Computed values

RPBE//r²SCAN+rVV10 predicts that the reaction Al(CH3)2* → AlCH3* + CH3* (decomposition of an adsorbed fragment; the group's CH3 moves to a surface In atom that is bonded to its site, and its Al atom bonds to a surface As atom that is two bonds from its site) at two bonded surface atoms (In-CH3 and As-Al(CH3)2) on otherwise clean InAs(110) surface (lateral cell area of 1.57 nm²) (remark: not checked against measurements; the surface rearranged as it relaxed) has an energy of reaction of 0.42 eV and an E_rxn to the product, at the best site located of 0.02 eV. ωB97M-V//r²SCAN+rVV10 with a CCSD(T) cluster correction predicts that the etch step (*N)2(*NH)SiF + HF(g) + HF(g) → (*N)(*NH)SiF2 + *NH + HF(g) (HF breaking the Si-N back bond (to *N), with a second HF as the proton's relay) on β-Si3N4(0001) with 6.0 × 10^14 cm⁻² NH2 and 6.0 × 10^14 cm⁻² NH (A = 1.50 nm² per surface cell) (remark: not checked against measurements) has an energy of reaction between the separated reactants and the separated products of 0.16 eV and a ΔE from separated reactants to adsorbed products, prior to desorption of -0.15 eV.